With PET-OMAD-S (machine-learned potential), we obtain for InAlPSb (Pmm2, No. 25) a formation energy per atom of -0.18 eV atom⁻¹.
With DFT (PBEsol), we obtain for Al2InGaS6 (P-6m2, No. 187) a formation energy per atom of -0.60 eV atom⁻¹.
Calculations on Hf2ZrSiO8 (R3m, No. 160) with DFT (PBE) yield a formation energy per atom of -2.87 eV atom⁻¹.
Calculations on CdMn3Ru4O12 (Im-3) with PBE+U yield a formation energy per atom of -1.55 eV atom⁻¹.